Calculated properties

Calculations on P substituting for Si on the film side of the a-Ti0.50(Si,Ge)0.50/Si0.5Ge0.5 contact (site 3, coordinated to 3 Ti, 1 Ge and 2 Si, sample 17) with r²SCAN yield a V_doped − V_undoped of -2.34 Å³, a residual energy after dopant removal of 0.00048 eV and a size of the volume change retained after the dopant is taken out of 0.31 Å³.

Calculations on substitutional P on Si site 1 of plane 4, with 4 Si nearest neighbors, in sample 3 of an amorphous Hf0.50Si0.50 contact to Si with r²SCAN yield a V_doped − V_undoped of 1.47 Å³, a residual energy after dopant removal of 0.00024 eV and a size of the volume change retained after the dopant is taken out of 0.27 Å³.

Calculations on the Se_Si defect coordinated to 2 Ti and 3 Si at site 2 in plane 1 of Si/a-Ti0.50Si0.50 junction sample 13 with r²SCAN yield a V_doped − V_undoped of 11.2 Å³, a residual energy after dopant removal of -0.00037 eV and a size of the volume change retained after the dopant is taken out of 0.32 Å³.

With r²SCAN, we obtain for substitutional In on Si site 2 (1 Ti, 2 Ge and 2 Si neighbors) in plane 1 of the amorphous Ti0.33(Si,Ge)0.67/Si0.5Ge0.5 interface (sample 2) a V_doped − V_undoped of 7.65 Å³, a residual energy after dopant removal of 0.00073 eV and a size of the volume change retained after the dopant is taken out of 0.12 Å³.

With r²SCAN, we obtain for B for Ge in plane 1 (site 2, with 2 Ti, 2 Ge and 2 Si as neighbours) at a contact of amorphous Ti0.50(Si,Ge)0.50 on Si0.5Ge0.5, sample 4 a V_doped − V_undoped of -11.1 Å³, a residual energy after dopant removal of 0.00027 eV and a size of the volume change retained after the dopant is taken out of 0.11 Å³.

Calculations on substitutional In on Si site 1 of plane 4, with 4 Si nearest neighbors, in sample 2 of an amorphous Ti0.33Si0.67 contact to Si with r²SCAN yield a V_doped − V_undoped of 4.65 Å³, a residual energy after dopant removal of 0.00014 eV and a size of the volume change retained after the dopant is taken out of 0.47 Å³.

Calculations on substitutional P on Si site 2 of plane 4, with 4 Si nearest neighbors, in sample 2 of an amorphous Co0.50Si0.50 contact to Si with r²SCAN yield a V_doped − V_undoped of -0.759 Å³, a residual energy after dopant removal of 0.00011 eV and a size of the volume change retained after the dopant is taken out of 0.045 Å³.

Calculations on substitutional As on Si site 1 of plane 4, with 4 Si nearest neighbors, in sample 3 of an amorphous Ti0.50Si0.50 contact to Si with r²SCAN yield a V_doped − V_undoped of 5.42 Å³, a residual energy after dopant removal of 0.0018 eV and a size of the volume change retained after the dopant is taken out of 0.081 Å³.